Simulation summary

- Sn7GeO16 (Immm, no. 71): DFT-r2SCAN V/N 12 Å³ per atom
- Pnma CaTiO3(010) on P42/nmc ZrO2(100): r2SCAN+rVV10 work of separation (WoS) 1.87 J/m^2, closest atomic contact across the interface 1.88 Å, interface dipole potential 1.07 eV